1. GaAu<sub>4</sub>Ge (space group P2/m): r2SCAN bulk modulus 99 GPa
2. ScAl3N4 (space group Cm): r2SCAN bulk modulus 187 GPa
3. C<sub>6</sub>H<sub>12</sub>N<sub>2</sub>O<sub>4</sub>Pd (space group P-1): r²SCAN+rVV10 bulk modulus 18 GPa
4. Al<sub>5</sub>Co<sub>6</sub>Cr (space group Cmmm): r2SCAN bulk modulus 186 GPa